When orthorhombic NbSbSe4 in #65 is calculated with RPBE (remark: doubtful: it includes the strain energy of another functional's geometry), the formation enthalpy is -0.25 eV per atom.
When AuAlSn2 in P-3m1 is calculated with PET-MAD-S 1.6 (machine-learned potential), the formation enthalpy is -0.04 eV per atom.
When trigonal CGeSiSn in #156 is calculated with rev-vdW-DF2, the formation enthalpy is 0.56 eV per atom.
We ran r²SCAN on PdCuAl2 in P-3m1 (remark: doubtful: it includes the strain energy of another functional's geometry) and found that its formation enthalpy is -0.30 eV per atom.
When orthorhombic BaNbO6SrZr in #47 is calculated with PBEsol, the formation enthalpy is -3.13 eV per atom.
When tetragonal CuFPSn in #123 is calculated with PBEsol, the formation enthalpy is -0.68 eV per atom.
We ran PBE on tetragonal Fe2Nd2Pb in #127 and found that its formation enthalpy is -0.06 eV per atom.
We ran MACE-MPA-0 (machine-learned potential) on trigonal AgBrHgI in #156 (remark: doubtful: it includes the strain energy of another functional's geometry) and found that its formation enthalpy is -0.24 eV per atom.
When Hf5Si3 in P63/mcm is calculated with PBE (remark: doubtful: it includes the strain energy of another functional's geometry), the formation enthalpy is -0.75 eV per atom. Experiment gives it a formation enthalpy of -559 kJ/mol (298 K).
We ran PBEsol on cubic PtSiZr in #216 and found that its formation enthalpy is -1.07 eV per atom.
When rhombohedral LiS2Zr in #160 is calculated with PET-OMat-S (machine-learned potential), the formation enthalpy is -1.53 eV per atom.
When rhombohedral GeS2Sb2Te2 in #160 is calculated with r²SCAN+rVV10 (remark: doubtful: it includes the strain energy of another functional's geometry), the formation enthalpy is -0.13 eV per atom.
We ran r²SCAN+rVV10 on trigonal Al4In2N3Sb3 in #156 and found that its formation enthalpy is -0.33 eV per atom.
We ran MACE-MPA-0 (machine-learned potential) on defect chalcopyrite cadmium gallium telluride and found that its formation enthalpy is -0.42 eV per atom.
When rhombohedral Al2Ga3Sb5 in #160 is calculated with PBE (remark: doubtful: it includes the strain energy of another functional's geometry), the formation enthalpy is -0.15 eV per atom.
We ran LDA on orthorhombic BCCuRu in #38 and found that its formation enthalpy is 0.42 eV per atom.